Simulation summary

| Crystal | Case | Functional | Remark | Result |
|---|---|---|---|---|
| H_i defect in amorphous In-W oxide, cation ratio In:W = 14:1 | 156-atom sample no. 3 | r²SCAN + transition-state theory | a learned potential made the glass; the activation energy is too high, to judge by measurements on In-Ga-Zn oxides | log10 of the defect diffusion coefficient in cm²/s for charge state +1 at 100 °C -18.1; log10 of the defect diffusion coefficient in cm²/s for charge state +1 at 200 °C -14.8; log10 of the defect diffusion coefficient in cm²/s for charge state +1 at 300 °C -12.6; log10 of the defect diffusion coefficient in cm²/s for charge state +1 at 400 °C -11.0 |
| H interstitial in amorphous In-Si-Zn-O (In:Si:Zn = 3:1:2) | 145-atom sample no. 4 | HSE06 + transition-state theory with r²SCAN prefactors | a learned potential made the glass; the activation energy is too high, to judge by measurements on In-Ga-Zn oxides | log10 of the defect diffusion coefficient in cm²/s for charge state +1 at 100 °C -16.7; log10 of the defect diffusion coefficient in cm²/s for charge state +1 at 200 °C -13.4; log10 of the defect diffusion coefficient in cm²/s for charge state +1 at 300 °C -11.3; log10 of the defect diffusion coefficient in cm²/s for charge state +1 at 400 °C -9.9 |
| H interstitial in amorphous In-Ga-Zn-O (In:Ga:Zn = 1:1:2) | 162-atom sample no. 4 | DD-PBE0 + transition-state theory with r²SCAN prefactors | a learned potential made the glass; the activation energy is too high, to judge by measurements | log10 of the defect diffusion coefficient in cm²/s for charge state +1 at 100 °C -20.9; log10 of the defect diffusion coefficient in cm²/s for charge state +1 at 200 °C -16.8; log10 of the defect diffusion coefficient in cm²/s for charge state +1 at 300 °C -14.2; log10 of the defect diffusion coefficient in cm²/s for charge state +1 at 400 °C -12.3 |
| H interstitial in amorphous In-Ga-Zn-O (In:Ga:Zn = 2:2:1) | 168-atom sample no. 3 | HSE06 + transition-state theory with r²SCAN prefactors | a learned potential made the glass; the activation energy is too high, to judge by measurements | log10 D (cm²/s) at 100 °C, E$_{F}$ at the CBM, with trapping in charge state -1 -18.2; log10 D (cm²/s) at 200 °C, E$_{F}$ at the CBM, with trapping in charge state -1 -14.8 |
| H interstitial in amorphous In-Ga-Zn-O (In:Ga:Zn = 1:4:1) | mean over samples | HSE06 + transition-state theory with r²SCAN prefactors | a learned potential made the glass; the activation energy is too high, to judge by measurements | log10 D (cm²/s) at 100 °C, E$_{F}$ at the CBM, with trapping in charge state -1 -19.7 |
| interstitial H in amorphous In-W oxide (In:W = 5:1) | 165-atom sample no. 4 | HSE06 + transition-state theory with r²SCAN prefactors | a learned potential made the glass; the activation energy is too high, to judge by measurements on In-Ga-Zn oxides | log10 D (cm²/s) at 100 °C, E$_{F}$ at the CBM, with trapping in charge state -1 -19.1; log10 D (cm²/s) at 200 °C, E$_{F}$ at the CBM, with trapping in charge state -1 -15.4; log10 D (cm²/s) at 300 °C, E$_{F}$ at the CBM, with trapping in charge state -1 -13.0; log10 D (cm²/s) at 400 °C, E$_{F}$ at the CBM, with trapping in charge state -1 -11.3 |
| H_i in amorphous InGaZnO$_{4}$ generated with a cooling rate of 270 K/ps | 168-atom sample no. 6 | HSE06 + transition-state theory with r²SCAN prefactors | a learned potential made the glass; the activation energy is too high, to judge by measurements | log10 D (cm²/s) at 100 °C, E$_{F}$ at the CBM, with trapping in charge state -1 -19.4 |
| interstitial H in amorphous In-Ga-Zn oxide (In:Ga:Zn = 10:1:1) | 177-atom sample no. 7 | DD-PBE0 + transition-state theory with r²SCAN prefactors | a learned potential made the glass; the activation energy is too high, to judge by measurements | log10 of the defect diffusion coefficient in cm²/s for charge state +1 at 100 °C -16.9; log10 of the defect diffusion coefficient in cm²/s for charge state +1 at 200 °C -13.5; log10 of the defect diffusion coefficient in cm²/s for charge state +1 at 300 °C -11.3; log10 of the defect diffusion coefficient in cm²/s for charge state +1 at 400 °C -9.7 |